Simulation summary

Compound  Symmetry  System  Functional  Remark  Result
Cu6Sn5  C2/c  η′-phase structure, axes b < c < a, β = 98°, in shear on (110) along [-110], other stresses relaxed  DFT (r2SCAN)  -  true shear stress (at 1.4% shear strain) 0.62 GPa; true shear stress (at 3.5% shear strain) 1.46 GPa; true shear stress (at 7% shear strain) 2.81 GPa; true shear stress (at 10.5% shear strain) 4.21 GPa; true shear stress (at 14% shear strain) 5.33 GPa; true shear stress (at 17.5% shear strain) 6.08 GPa
AlP (aluminium phosphide)  F-43m  in shear on (111) along [11-2], other stresses relaxed  DFT (r2SCAN)  -  true shear stress (at 42% shear strain) 8.00 GPa; true shear stress (at 45.5% shear strain) 7.99 GPa; true shear stress (at 49% shear strain) 7.60 GPa
CaO  Fm-3m  in shear on (111) along [11-2], other stresses relaxed  DFT-PBEsol  past the first instability in r2SCAN  true shear stress (at 42% shear strain) 21.6 GPa; true shear stress (at 45.5% shear strain) 21.5 GPa; true shear stress (at 49% shear strain) 21.1 GPa
IrAl3  P63/mmc  Na3As-type structure, in shear on (11-20) along [1-100], other stresses relaxed  RPBE  past the peak, where the crystal may have given way  true shear stress (at 17.9% shear strain) 3.00 GPa
LiF  Fm-3m  in shear on (110) along [1-10], other stresses relaxed  RPBE  past the first instability in r2SCAN  true shear stress (at 14% shear strain) 2.61 GPa; true shear stress (at 17.5% shear strain) 2.90 GPa; true shear stress (at 19.2% shear strain) 2.98 GPa; true shear stress (at 20.1% shear strain) 3.00 GPa; true shear stress (at 21% shear strain) 3.02 GPa; true shear stress (at 24.5% shear strain) 3.00 GPa
SiO2 (silicon dioxide)  P41212  α-cristobalite structure, in shear on (010) along [100], other stresses relaxed  RPBE  -  true shear stress (at 1.4% shear strain) 0.39 GPa; true shear stress (at 3.5% shear strain) 0.97 GPa; true shear stress (at 7% shear strain) 1.93 GPa; true shear stress (at 10.5% shear strain) 2.87 GPa; true shear stress (at 14% shear strain) 3.79 GPa; true shear stress (at 17.5% shear strain) 4.69 GPa
Hf (hafnium)  P63/mmc  in shear on (10-10) along [-12-10], other stresses relaxed  DFT (r2SCAN)  -  true shear stress (at 1.4% shear strain) 0.86 GPa; true shear stress (at 3.5% shear strain) 2.10 GPa; true shear stress (at 7% shear strain) 3.95 GPa; true shear stress (at 8.8% shear strain) 4.65 GPa; true shear stress (at 10.5% shear strain) 5.08 GPa; true shear stress (at 11.2% shear strain) 5.11 GPa
RuSi (ruthenium monosilicide)  Pm-3m  under a constant hydrostatic pressure of 4 GPa, in shear on (110) along [001], other stresses relaxed, stress and strain counted from the hydrostatic state  DFT-PBEsol  past the first instability in r2SCAN  true shear stress (at 14% shear strain) 13.7 GPa; true shear stress (at 17.5% shear strain) 16.1 GPa; true shear stress (at 21% shear strain) 17.6 GPa; true shear stress (at 24.5% shear strain) 18.4 GPa; true shear stress (at 28% shear strain) 18.6 GPa; true shear stress (at 31.5% shear strain) 18.6 GPa
ZrC (zirconium monocarbide)  Fm-3m  in shear on (001) along [110], other stresses relaxed  DFT-PBEsol  -  true shear stress (at 1.4% shear strain) 2.15 GPa; true shear stress (at 3.5% shear strain) 5.37 GPa; true shear stress (at 7% shear strain) 10.7 GPa; true shear stress (at 10.5% shear strain) 15.6 GPa; true shear stress (at 14% shear strain) 19.9 GPa; true shear stress (at 17.5% shear strain) 23.4 GPa
Si (silicon)  P63/mmc  hexagonal-diamond structure, in shear on (0001) along [2-1-10], other stresses relaxed  RPBE  -  true shear stress (at 21% shear strain) 8.39 GPa; true shear stress (at 24.5% shear strain) 8.63 GPa; true shear stress (at 28% shear strain) 8.30 GPa
InP (indium(III) phosphide)  F-43m  ordered Si-for-P substitution (1 per 8 P sites), neutral In8P7Si cell of symmetry F-43m, in shear on (111) along [11-2], other stresses relaxed  DFT (r2SCAN)  -  true shear stress (at 21% shear strain) 3.29 GPa; true shear stress (at 24.5% shear strain) 3.64 GPa; true shear stress (at 28% shear strain) 3.93 GPa; true shear stress (at 31.5% shear strain) 4.17 GPa; true shear stress (at 35% shear strain) 4.35 GPa; true shear stress (at 38.5% shear strain) 4.45 GPa
BAs  F-43m  under a constant hydrostatic pressure of 8 GPa, in shear on (111) along [11-2], other stresses relaxed, stress and strain counted from the hydrostatic state  DFT (r2SCAN)  -  true shear stress (at 1.4% shear strain) 1.80 GPa; true shear stress (at 3.5% shear strain) 4.37 GPa; true shear stress (at 7% shear strain) 8.30 GPa; true shear stress (at 10.5% shear strain) 11.7 GPa; true shear stress (at 14% shear strain) 14.3 GPa; true shear stress (at 17.5% shear strain) 16.2 GPa